With PET-OMat-S (machine-learned potential), we obtain for Na2ZnCdAs2 (P-4m2) a bulk elastic modulus of 32 GPa. Calculations on trigonal PbInScCl₆ (#149) with SevenNet-l3i5 (machine-learned potential) yield a bulk elastic modulus of 14 GPa. Calculations on orthorhombic Cu₃Au₄Pt (#47) with PET-OMat-S (machine-learned potential) yield a bulk elastic modulus of 147 GPa. Calculations on CsGeO6Br (P312) (on the lattice of CsGeO6I) with GGA-PBEsol yield a bulk elastic modulus of 45 GPa.